Crystal & Symmetry & Case & Functional & Remark & Result & observed \\
\hline
rock-salt HgTe & Fm$\bar{3}$m & - & DFT (PBE) & - & lattice constant a 6.139 Å; crystallographic density D$_x$ 9.420 g/cm^3; mean nearest-neighbour distance 3.070 Å & HgTe (F-43m): density = 8.079 g/cm³ (single crystal, 290 K) \\
rock-salt TlBr & Fm$\bar{3}$m & - & hybrid DFT (HSE06) & - & theoretical E$_g$ (direct) 2.871 eV & TlBr (Pm-3m): smallest direct gap = 3.02 eV \\
In$_5$AlN$_6$ & R3 & (0001) in-plane biaxial strain of -2.4% & DFT (PBE) & - & lattice strain Δd/d$_0$ of the (0001) planes 1.646 % & - \\
Mg$_2$CdZn$_2$Se$_5$ & Imm2 & - & MACE-MPA-0 (machine-learned potential) & - & G$_{VRH}$ 18.99 GPa; polycrystalline Young's modulus (Hill) 50.32 GPa; Hill-averaged Poisson ratio 0.325; isotropic aggregate V$_P$ 4.110 km/s; polycrystalline shear wave velocity 2.093 km/s; Debye temperature (elastic) 234.8 K & - \\
HfNF & F$\bar{4}$3m & - & DFT (PBEsol) & - & V/N 11.2 Å³/atom & - \\
Y$_2$ScInN$_4$ & Pmmm & shear strain of +2.25% between the [100] and [010] directions & DFT (PBE) & - & electron effective mass m* 0.20 m_0 & - \\
Ru2NiAl3 & Cmmm & -0.75% biaxial strain in the (001) plane & DFT (PBE) & doubtful: the average over energy may be far from the value at the Fermi level itself, and can even change the other way & electronic DOS in a window of about ±0.2 eV centered on the Fermi energy 0.243 states/eV per atom & - \\
CuNbO$_3$ & R3c & - & LDA+U & - & electron effective mass m* 0.68 m_0 & - \\
Na$_2$OsBr$_6$ & Fm$\bar{3}$m & - & DFT (PBEsol) & - & softest optical mode frequency at q = 0 (negative if unstable) -58.85 cm-1 & - \\
Na$_3$VO$_4$ & I$\bar{4}$2m & - & HSE06+D3(BJ) & - & theoretical E$_g$ (direct) 5.763 eV & - \\
Al3PAs2 & I-4m2 & - & revPBE+D3(BJ) & - & theoretical band gap E$_g$ 1.55 eV & - \\
Si8GeCSn6 & Cm & +2.4% uniaxial strain along [001], other dimensions held & DFT (PBE) & - & electronic DOS in a window of about ±0.4 eV centered on the Fermi energy 0.211 states/eV per atom; E$_{strain}$ 3.453 meV/atom; uniaxial stress (tension positive) 2.063 GPa & - \\